First-principles data

Sc2TaS5 (P-1); r²SCAN+rVV10; average volume per atom: 21.0 Å³/atom
tetragonal Pd14CoHf4Sc (P4/m, No. 83); GGA-PBEsol; shear modulus: 97 GPa; Young's modulus E: 250 GPa
orthorhombic Co6Mn4CrVB6 (Pmm2, No. 25), double counting: fixed, bands: r2scan, kelvin: 600; r²SCAN+DMFT at 600 K with a fixed double counting, paramagnetic; PM-state E_gap (DMFT): 0.0 eV; long-time μ_loc (DMFT): 1.63 μB; instantaneous local moment from dynamical mean-field theory: 2.47 μB
Ti2Ni3As4 (Pm); r²SCAN+rVV10; average volume per atom: 14.5 Å³/atom
monoclinic BeMnCaP2 (P2_1/m, No. 11); r²SCAN; shear modulus: 54 GPa; Young's modulus E: 130 GPa
trigonal Mn8Ti3Zr (P3m1, No. 156), (11-22) face, NM calculation; GGA-PBEsol; surface formation energy: 3.12 J/m²
orthorhombic HfMgAg2O4 (Pnnm, No. 58); r²SCAN; magnetization M: 0.00 μB per atom
BePtSe3 (Pnma); r²SCAN+rVV10; calculated band gap: 0.00 eV
BeO (P42/mnm); the RPA on formation and cohesion (on r²SCAN's orbitals); RPA atomization energy per atom: 5.88 eV/atom; ACFDT-RPA formation energy: -3.05 eV/atom; vs experiment: BeO (P63mc): cohesive energy = 1183.1 kJ/mol (298.15 K, enthalpy of atomisation at 298 K), formation enthalpy = -610.9 kJ/mol (298 K)
Cu3As2 (Cmcm); r²SCAN+rVV10; D_calc: 7.39 g/cm3; signed distance to the hull of all other phases (positive above): 79 meV per atom; atomization energy per atom: 3.62 eV/atom; electronic density of states at the Fermi level N(E_F): 0.40 per eV per atom
rhombohedral WScMgNaO6 (R3, No. 146); r²SCAN; shear modulus: 83 GPa; Young's modulus E: 209 GPa
orthorhombic ZnSrS2 (Pmn2_1, No. 31); r²SCAN; D_calc: 3.79 g/cm3; atomization energy per atom: 3.95 eV/atom